Compound & Theory & Remark & Log10 of the backward rate constant in s⁻¹ (300 °C, per site at unit coverages) \\
\hline
dissociation of adsorbed Al(CH$_{3}$)$_{3}$Cl into adsorbed Al(CH$_{3}$)$_{3}$ and Cl on Ru(0001) & harmonic transition-state theory on optB88-vdW//rev-vdW-DF2 & the same calculation in rev-vdW-DF2 missed its lab check on barriers; only an estimate, as no saddle converged & 12.5 \\